First-principles data

* C16H20O3 (P-1): r²SCAN+rVV10 shifted to the HSE06 gap Abbe number V_d 7.9
* Mg2HgZn2Se5 (I-4m2): HSE06 with spin–orbit coupling Seebeck coefficient S_a of the undoped material at 900 K -642 μV/K, thermopower S (undoped, c direction, 900 K) -1050 μV/K
* amorphous In0.1429Ga0.1429Zn0.1429O0.5714, In-site Se: HSE06 (remark: this method failed its lab check; a learned potential made the glass) σ[ε(+3/+2)] over sites, level referenced to the VBM 0.37 eV, σ[ε(+3/+1)] over sites, level referenced to the VBM 0.24 eV
* a-SiO2 with a CaIr overlayer: r²SCAN (remark: a learned potential made the glass) unrelaxed W_sep 1.884 J m-2
* RbGaH2 (Pnma): r²SCAN m*_pol (electron) 0.35 m0
* In (101)/lithium niobate-type LiTaO3 (11−20) interface: r²SCAN+rVV10 (remark: this method failed a lab check: a work of adhesion's change between two substrates) separation work 0.39 J m-2, work of adhesion W_ad (at most 2γ_metal) 0.39 J m-2, θ_c 105 degrees
* NbSe3 (P21/m): r²SCAN+rVV10 daylight transmittance of a 10 nm film 50 %
* bcc Li: RPBE longitudinal sound speed 5.94 km s⁻¹, v_T 2.87 km s⁻¹, θ_D 312 K; vs experimental value: longitudinal speed of sound 6030 m/s, transverse speed of sound 2.82 km/s (β (bcc, A2)), Debye temperature 344 K (bcc)
* Zr3Au2Zn (P4/mmm), 197Au Mössbauer spectrum: r²SCAN Au quadrupole splitting -1.18 mm/s, electric field gradient V_zz at Au -11.1 ×10²¹ V/m², EFG asymmetry parameter η at the Au site 0.00
* SrPtZn2Ga (Imm2): r²SCAN electric field gradient V_zz at Pt 12.6 ×10²¹ V/m², EFG asymmetry parameter η at the Pt site 0.17
* TiMnNi2Ir2Al2 (P-4m2): r²SCAN with spin–orbit coupling MAE density 0.11 MJ/m³, magnetic anisotropy energy (MAE) 0.025 meV per magnetic atom
* Lu2(CN2)3 (R-3c), at 300 K: r²SCAN phonon thermal conductivity (κ_ph) 5.9 W m⁻¹ K⁻¹, κ_L (isotopically pure) 5.9 W m⁻¹ K⁻¹, phonon thermal conductivity for a grain size of 100 nm 3.7 W m⁻¹ K⁻¹, lattice thermal diffusivity α_L 3.3 mm²/s, heat-capacity-weighted relative anharmonic linewidth (% of phonon frequency) 1.7
* Fe4Rh2Pd2Pt (C2/m): r²SCAN with spin–orbit coupling Rh orbital moment for magnetization along [0.51 0 1] 0.066 μ_B, Pd orbital moment for magnetization along [0.51 0 1] 0.025 μ_B, Pt orbital moment for magnetization along [0.51 0 1] 0.101 μ_B, μ_orb of Rh (spins ∥ b) 0.062 μ_B, μ_orb of Pd (spins ∥ b) 0.026 μ_B, μ_orb of Pt (spins ∥ b) 0.100 μ_B
* Ca2V2O7 (C2/m), silicon incorporated on the vanadium sublattice (Si_V), in the growth that favours it most: r²SCAN with HSE06 band edges (remark: further charges may be stable) ΔH_f (E_F = E_VBM + E_g/2) 1.14 eV
* palmierite-type Ba3V2O8, chlorine incorporated on the oxygen sublattice (Cl_O), site 6c at 0 0 0.33, in the growth that favours it most: r²SCAN with HSE06 band edges (remark: further charges may be stable) formation energy in the +1 charge state with the Fermi level at the valence band maximum -1.49 eV
* NiHg4 (Im-3m): r²SCAN electric field gradient V_zz at Hg -43.6 ×10²¹ V/m², EFG asymmetry parameter η at the Hg site 0.00, Hg quadrupolar coupling constant C_Q (absolute value) 408 MHz, highest Hg NQR frequency 204 MHz
* K2MgPaS4 (P2/m): r²SCAN+rVV10 shortest Mg–S bond length 2.70 Å, shortest Pa–S bond length 2.71 Å, shortest K–S bond length 3.13 Å
* LiGeNbO5 (Pnma): r²SCAN m_pol (holes) 10 m0
* NaP15 (P-1): HSE06 with spin–orbit coupling undoped Seebeck coefficient along the best-conducting direction at 900 K -706 μV/K, undoped Seebeck coefficient along the second-best conducting direction at 900 K -204 μV/K, Seebeck coefficient α without doping (third most conductive axis, T = 900 K) -440 μV/K
* ordered Ba1.5Sr0.5Sn (Ibam): r²SCAN with spin–orbit coupling (remark: The undoped crystal's own electrons and holes change the coefficient by 10 μV/K or more up to 10¹⁸ per cm³ at 300 K, up to 10¹⁹ at 600 K and up to 10²⁰ at 900 K, and the second set's often at heavier doping and lower temperature too. Those values hang on the gap, and on giving electrons and holes the same relaxation time. r2SCAN usually makes a gap too narrow) intrinsic Seebeck coefficient along the b axis at 300 K -70 μV/K, intrinsic Seebeck coefficient along the b axis at 900 K -254 μV/K
* K2Cu2IrO6 (R-3m), 193Ir nuclear gamma resonance (NGR) spectrum: r²SCAN Ir quadrupole splitting -2.93 mm/s, electric field gradient V_zz at Ir -19.0 ×10²¹ V/m², EFG asymmetry parameter η at the Ir site 0.00
* ZrNi2Ir (P4/mmm), 193Ir nuclear gamma resonance (NGR) spectrum: r²SCAN Ir quadrupole splitting -2.12 mm/s, electric field gradient V_zz at Ir -13.7 ×10²¹ V/m², EFG asymmetry parameter η at the Ir site 0.00
* Y2IrSn4 (Amm2): r²SCAN electric field gradient V_zz at Ir 4.34 ×10²¹ V/m², EFG asymmetry parameter η at the Ir site 0.65, Ir quadrupolar coupling constant C_Q (absolute value) 85.6 MHz, highest Ir NQR frequency 45.7 MHz
* Ba5Sb (P4/mmm): r²SCAN free-carrier plasma frequency 1.31 eV, Fermi velocity v_F (rms) 2.81 ×10⁵ m/s, bulk resistivity × electron mean free path 91.0 ×10⁻¹⁶ Ω m², minimum plasma frequency 0.10 eV, largest principal plasma frequency 1.60 eV, figure of merit ρλ along the optimal transport axis 60.9 ×10⁻¹⁶ Ω m²
* Tb (0001) on PbSe (100): r²SCAN+rVV10 with HSE06 band edges (remark: this method failed a lab check: a barrier's change between two metals on one substrate; 4f levels left out) E_c − E_F at the interface 0.02 eV, E_F − E_v at the interface 0.14 eV
* V2MnNiIr2Al2 (P-4m2): r²SCAN with spin–orbit coupling orbital moment per Mn atom (M ∥ c) 0.031 μ_B, orbital moment per Ni atom (M ∥ c) 0.021 μ_B, orbital contribution to the Mn magnetic moment with spins oriented along the a axis 0.006 μ_B, orbital contribution to the Ni magnetic moment with spins oriented along the a axis 0.019 μ_B
* ScHfAu6 (C2/m): r²SCAN EFG asymmetry parameter η at the Hf site 0.38
* IrO2 on InGaAs2(110): r²SCAN with HSE06 band edges (remark: this method failed a lab check: a barrier's change between two contacts on one III–V crystal; this method failed a lab check: a barrier's change between two nitrides or other such compounds on Si or Ge) E_c − E_F at the interface 0.39 eV, E_F − E_v at the interface 0.13 eV
* chalcopyrite CdSnP2 (I-42d), native tin interstitial (Sn_i): r²SCAN+rVV10 with HSE06 band edges (remark: further charges may be stable) transition level (+4/+2) above E_v 0.16 eV, transition level (+4/+2) below E_c 1.04 eV
* MnPdPt4As (P4/mmm): r²SCAN with spin–orbit coupling orbital moment per Mn atom (M ∥ c) 0.023 μ_B, orbital moment per Pd atom (M ∥ c) 0.002 μ_B, orbital moment per Pt atom (M ∥ c) 0.002 μ_B, orbital moment per As atom (M ∥ c) 0.000 μ_B, orbital contribution to the Mn magnetic moment with spins oriented along the a axis 0.028 μ_B, orbital contribution to the Pd magnetic moment with spins oriented along the a axis 0.005 μ_B
* CdSb (Pbca): rev-vdW-DF2 E_form -0.02 eV atom⁻¹; vs experimental value: formation enthalpy -14.4 kJ/mol (298 K)
* ilmenite-type ZnTiO3, native zinc interstitial (Zn_i), in the growth that favours it most: r²SCAN with HSE06 band edges (remark: further charges may be stable) formation energy in the +1 charge state with the Fermi level at the valence band maximum -0.79 eV